First-principles data

Calculations on RbIn₂CrF₆ in Pnnm with r2SCAN+U yield an effective density of states in the valence band at room temperature of 1.9e+20 per cm³, a spacing between the uppermost valence band and the next one of like spin of 0.00 eV and an absolute energy difference between the majority- and minority-spin VBMs of 0.15 eV.
Calculations on Ag₂CuCoF₆ in P2₁/c with r2SCAN+U yield an effective density of states in the valence band at room temperature of 1.6e+20 per cm³, a spacing between the uppermost valence band and the next one of like spin of 0.00 eV and an absolute energy difference between the majority- and minority-spin VBMs of 0.68 eV.
Calculations on KGdFeO₃ in Cmcm with r2SCAN+U yield an effective density of states in the valence band at room temperature of 2.3e+20 per cm³, a spacing between the uppermost valence band and the next one of like spin of 0.09 eV and an absolute energy difference between the majority- and minority-spin VBMs of 0.33 eV.
With r2SCAN, we obtain for Li3Cr2PuSe6 in C2/m an effective density of states in the valence band at room temperature of 4.7e+19 per cm³, a spacing between the uppermost valence band and the next one of like spin of 0.43 eV and an absolute energy difference between the majority- and minority-spin VBMs of 1.17 eV.